Simulation summary

an extra H atom in amorphous Cu60Zr40, in one cell, at the highest saddle of the easiest endless path, with nearby atoms Cu 1.67, Zr 2.07, Zr 2.14, Zr 2.33 Å away, without zero-point energy | PBEsol on rescaled r²SCAN geometries (remark: the same calculation in r2SCAN missed its lab check on diffusion barriers; for H in metallic glasses such barriers are mostly above the measured ones; a learned potential made the glass) | activation energy of permeation (per atom, from H2 gas): -0.23 eV | activation energy of diffusion: 0.75 eV